We ran DFT-r2SCAN on ordered CaRh2Sn0.5Ge1.5 (P-4m2) (remark: metallic, and in good metals electrons carry most of the heat) and found that its bulk over shear modulus is 3.45, its longitudinal sound speed is 4.80 km/s, its transverse sound speed is 2.19 km/s, its mean sound speed is 2.47 km/s, its Debye temperature is 278 K and its minimum lattice thermal conductivity is 0.73 W/(m K).
We ran DFT-r2SCAN on FeCo2B (Pnma) (remark: metallic, and in good metals electrons carry most of the heat) and found that its bulk over shear modulus is 2.08, its longitudinal sound speed is 6.90 km/s, its transverse sound speed is 3.74 km/s, its mean sound speed is 4.17 km/s, its Debye temperature is 586 K and its minimum lattice thermal conductivity is 1.8 W/(m K).
We ran DFT-r2SCAN on RhGe2 (C2/m) (remark: metallic, and in good metals electrons carry most of the heat) and found that its bulk over shear modulus is 1.98, its longitudinal sound speed is 5.25 km/s, its transverse sound speed is 2.89 km/s, its mean sound speed is 3.22 km/s, its Debye temperature is 379 K and its minimum lattice thermal conductivity is 0.96 W/(m K).
When ZnSc6S4 (Cmcm) is calculated with DFT-r2SCAN (remark: metallic, and in good metals electrons carry most of the heat), the bulk over shear modulus is 1.77, the longitudinal sound speed is 6.65 km/s, the transverse sound speed is 3.78 km/s, the mean sound speed is 4.20 km/s, the Debye temperature is 470 K and the minimum lattice thermal conductivity is 1.1 W/(m K).
When La2Ag3AuAl4 (P-4m2) is calculated with DFT-r2SCAN (remark: metallic, and in good metals electrons carry most of the heat), the bulk over shear modulus is 2.40, the longitudinal sound speed is 4.36 km/s, the transverse sound speed is 2.25 km/s, the mean sound speed is 2.52 km/s, the Debye temperature is 271 K and the minimum lattice thermal conductivity is 0.64 W/(m K).
When ScTaS4 (P2/m) is calculated with r²SCAN+rVV10, the bulk over shear modulus is 1.38, the longitudinal sound speed is 4.07 km/s, the transverse sound speed is 2.48 km/s, the mean sound speed is 2.73 km/s, the Debye temperature is 294 K and the minimum lattice thermal conductivity is 0.66 W/(m K).
When Rh2GaB2 (I4/mmm) is calculated with DFT-r2SCAN (remark: metallic, and in good metals electrons carry most of the heat), the bulk over shear modulus is 2.76, the longitudinal sound speed is 6.13 km/s, the transverse sound speed is 3.03 km/s, the mean sound speed is 3.40 km/s, the Debye temperature is 454 K and the minimum lattice thermal conductivity is 1.4 W/(m K).
When Tb6FeBi2 (P-62m) is calculated with r²SCAN+rVV10 (remark: metallic, and in good metals electrons carry most of the heat), the bulk over shear modulus is 1.92, the longitudinal sound speed is 3.27 km/s, the transverse sound speed is 1.81 km/s, the mean sound speed is 2.02 km/s, the Debye temperature is 198 K and the minimum lattice thermal conductivity is 0.42 W/(m K).